Crystal  Space group  System  Theory  Result
PdNi3Ge2Si2  Pm  ε_biax = +1% in the (001) plane  DFT-PBE  longest distance from Si to its first shell of neighbours 2.903 Å; strain normal to the (001) plane -1.151 %
SnZnSi2O6  C2/c  ε_biax = +0.75% in the (100) plane  DFT-r2SCAN  longest distance from Si to its first shell of neighbours 1.643 Å; strain normal to the (100) plane -0.463 %
W2MoGeSi5  Cm  ε_biax = -0.75% in the (001) plane  DFT-PBE  longest distance from Si to its first shell of neighbours 2.706 Å; strain normal to the (001) plane 0.278 %
GeSi2N4  P21/m  ε_biax = -1.2% in the (001) plane  DFT-PBEsol  longest distance from Si to its first shell of neighbours 1.745 Å; strain normal to the (001) plane 0.930 %
ordered Sn0.25Si0.25Ge0.5  Cm  ε_biax = +1% in the (001) plane  DFT-r2SCAN  longest distance from Si to its first shell of neighbours 2.470 Å; strain normal to the (001) plane -0.618 %
ordered CoGe0.5Si0.5  P21  ε_biax = +2% in the (001) plane  DFT-PBEsol  longest distance from Si to its first shell of neighbours 2.825 Å; strain normal to the (001) plane -1.620 %
Sn4Si4C5Ge3  Pm  -1.5% biaxial strain in the (100) plane  DFT-r2SCAN  longest distance from Si to its first shell of neighbours 2.020 Å; strain normal to the (100) plane 0.922 %
Pt3NiGe2Si2  Pm  +2.4% uniaxial strain parallel to [001]  DFT-PBEsol  longest distance from Si to its first shell of neighbours 2.830 Å; mean transverse strain -0.781 %
ZrSi3O8  Fmm2  -  DFT-r2SCAN  longest distance from Si to its first shell of neighbours 1.620 Å
TiW2NbSi4  Pmm2  +2.4% uniaxial strain along [100]  DFT-PBE  longest distance from Si to its first shell of neighbours 3.089 Å; mean transverse strain -0.744 %
iridium nickel silicide (IrNi7Si8)  Cm  at 2 GPa  DFT-PBEsol  longest distance from Si to its first shell of neighbours 2.703 Å; change in volume -1.018 %
Ge5Si  Imm2  ε_biax = +0.75% in the (001) plane  DFT-r2SCAN  longest distance from Si to its first shell of neighbours 2.422 Å; strain normal to the (001) plane -0.523 %
HgSiO3  C2/m  at 2 GPa  DFT-PBE  longest distance from Si to its first shell of neighbours 1.878 Å; change in volume -2.418 %
PbSi3C2Ge2  Pm  +1% uniaxial strain parallel to [001]  DFT-PBE  longest distance from Si to its first shell of neighbours 3.207 Å
SiO2  Pccn  ε_biax = +2% in the (100) plane  DFT-r2SCAN  longest distance from Si to its first shell of neighbours 1.623 Å; strain normal to the (100) plane -1.808 %
ordered TiSi0.5Ge0.5  Pmmm  ε_biax = +3% in the (001) plane  DFT-PBE  longest distance from Si to its first shell of neighbours 2.880 Å; strain normal to the (001) plane -4.934 %
tantalum titanium silicide (TaTi3Si4)  Pmmm  +2% uniaxial strain parallel to [001]  DFT-PBEsol  longest distance from Si to its first shell of neighbours 2.906 Å; mean transverse strain -0.819 %
ordered Sn0.4Si0.6  Imm2  -  DFT-PBEsol  longest distance from Si to its first shell of neighbours 2.599 Å
ZrTiSi4  Pmmn  +2% biaxial strain in the (010) plane  DFT-r2SCAN  longest distance from Si to its first shell of neighbours 2.856 Å; strain normal to the (010) plane -0.979 %
GeSi2  Imm2  at 1 GPa  DFT-PBEsol  longest distance from Si to its first shell of neighbours 2.399 Å; change in volume -1.128 %
SnGeSi  Pmm2  -  DFT-r2SCAN  longest distance from Si to its first shell of neighbours 2.587 Å
Co3GeSi2  Cmmm  ε_biax = +2% in the (010) plane  DFT-PBEsol  longest distance from Si to its first shell of neighbours 2.831 Å; strain normal to the (010) plane -2.439 %
GeSiCSn  Pm  ε_biax = -0.5% in the (010) plane  DFT-PBEsol  longest distance from Si to its first shell of neighbours 1.879 Å; strain normal to the (010) plane 0.301 %
SnSi3Ge4  Cm  -0.8% biaxial strain in the (001) plane  DFT-PBE  longest distance from Si to its first shell of neighbours 2.502 Å; strain normal to the (001) plane 0.428 %